## Ca3BiO [Pm-3m, #221]
r2SCAN+rVV10 results
volumetric mass density: 5.11 g/cm3
energy above the convex hull of competing phases: 143 meV per atom
cohesive energy: 4.15 eV/atom
N(EF): 0.54 per eV per atom

## La3GaTe6 [Cmc21, #36]
r2SCAN+rVV10 results
volumetric mass density: 5.81 g/cm3
energy above the convex hull of competing phases: 52 meV per atom
cohesive energy: 4.54 eV/atom